Formula & System & Functional & Remark & E$_{form}$,min + E$_{mig}$ (long-range), charge +2 [eV] \\
\hline
O-site vacancy in amorphous quaternary In–Ga–Zn–O, In:Ga:Zn = 1:3:2 & model 7 (168 atoms/cell), Fermi level at E$_C$, reservoir ½O$_2$ & HSE06 (relaxed in HSE06) & a learned potential made the glass; not checked against measurements; the highest saddle's energy is only estimated & 4.75 \\